First-principles data

At the SevenNet-0+D3(BJ) (machine-learned potential) level, GeBr4 in P-43m ((001) plane strained biaxially by +1.5%) shows an energy relative to the unstrained structure of 0.394 meV atom⁻¹ and a mean in-plane stress (negative in compression) of 0.117 GPa.
At the PBE level, V2CuGe4 in Cmcm shows a highest spin moment of any atom of 0.000 μ_B.
At the optB88-vdW level, HfTaC2 in P4/mmm shows a calculated E_gap of 0.0 eV.
According to PBEsol, ordered NiGe0.5Si0.5 in P21 ((001) plane strained biaxially by -1%) has an atomic volume of 12 Å³/atom.
At the MEAM (force field) level, Fe2Co3Ni3 in Pmmm ((001) plane strained biaxially by +4.5%) shows an atomic volume of 12 Å³/atom.
At the r2SCAN level, an ultrathin sheet of TaS2 shows an E_vac − EF of 6.1 eV.
At the PBEsol level, CdZn2 in P6/mmm (remark: doubtful) shows a Fermi velocity averaged over the Fermi surface of 12.71 10⁵ m/s.
At the HSE06 level, LuVHg in Fmm2 ((010) plane strained biaxially by -3%) shows a net magnetic moment μ of 0.0 μB/atom.